Compound; Space group; Case; Method; Result
Nb1 Pd2; Immm; biaxially strained by -1% in the (100) plane; PBEsol; "density of states N(E) averaged over approximately EF ± 0.2 eV 0.610 states/eV per atom; mean Fermi velocity ⟨vF⟩ 5.409 10⁵ m/s; energy difference ΔE with respect to the unstrained lattice 3.736 meV per atom; ⟨σ∥⟩ (tension positive) -3.751 GPa"
rock-salt titanium monocarbide; -; under uniaxial strain of -1.5% in the [001] direction; r2SCAN; "density of states N(E) averaged over approximately EF ± 0.2 eV 0.127 states/eV per atom; direction-averaged Drude plasma frequency 3.792 eV; ωp (basal plane) 3.819 eV; c-axis unscreened plasma energy 3.736 eV; bulk resistivity × MFP, directional mean 23.74 10⁻¹⁶ Ω m²; product of resistivity and electron mean free path in the ab plane 23.39 10⁻¹⁶ Ω m²"
As2 Ba1 Cu2; P4/nmm; in the unit cell of BaCu2Sb2; AM05; density of states N(E) averaged over approximately EF ± 0.2 eV 0.419 states/eV per atom
LaAl2Si2; P-3m1; -; HSE06; density of states N(E) averaged over approximately EF ± 0.2 eV 0.329 states/eV per atom
Y4ScAl5; P4/mmm; -; PBEsol; "density of states N(E) averaged over approximately EF ± 0.2 eV 0.378 states/eV per atom; arithmetic mean of the Voigt and Reuss shear moduli 38.25 GPa; polycrystalline Young's modulus (Hill) 96.84 GPa; C11 88.46 GPa; C12 55.45 GPa; C13 61.63 GPa"
Hf2 Pt1 Ti3; R-3m; -; HSE06; "density of states N(E) averaged over approximately EF ± 0.2 eV 0.896 states/eV per atom; arithmetic mean of the Voigt and Reuss shear moduli 67.85 GPa; polycrystalline Young's modulus (Hill) 176.1 GPa; C11 217.1 GPa; C12 89.16 GPa; C13 114.6 GPa"
H6 Pd1 Pt1; R-3; biaxially strained by +1.6% in the (10-10) plane; LDA; "density of states N(E) averaged over approximately EF ± 0.2 eV 0.133 states/eV per atom; energy difference ΔE with respect to the unstrained lattice 0.292 meV per atom; ⟨σ∥⟩ (tension positive) 1.159 GPa"
Ni2B (dinickel boride); I4/mcm; biaxially strained by -2% in the (001) plane; v2-sregTM; density of states N(E) averaged over approximately EF ± 0.2 eV 0.557 states/eV per atom
Al4 Cu1 Pt1 Ru2; C222; -; HSE12s; density of states N(E) averaged over approximately EF ± 0.2 eV 0.429 states/eV per atom
eta-Ti3N2; R-3m; -; r2SCAN; density of states N(E) averaged over approximately EF ± 0.2 eV 0.626 states/eV per atom
Cu1 Ir3; Cmmm; under uniaxial strain of -2.4% in the [100] direction; TASK; "density of states N(E) averaged over approximately EF ± 0.2 eV 1.273 states/eV per atom; mean Fermi velocity ⟨vF⟩ 3.899 10⁵ m/s"
Pt2 Sr1 Zr2; I4/mmm; -; HSE06; density of states N(E) averaged over approximately EF ± 0.2 eV 0.448 states/eV per atom